First-principles data

| Compound | Space group | Functional | Result |
|---|---|---|---|
| La<sub>2</sub>B<sub>8</sub>O<sub>15</sub> | P2/c, No. 13 | DFT-r2SCAN | Bader volume averaged over La sites 17.5 Å³; Bader volume averaged over B sites 1.2 Å³; Bader volume averaged over O sites 11.5 Å³ |
| Pb2TcBr8 | C2/m | r²SCAN+rVV10 | Bader volume averaged over Pb sites 25.7 Å³; Bader volume averaged over Tc sites 14.0 Å³; Bader volume averaged over Br sites 36.9 Å³ |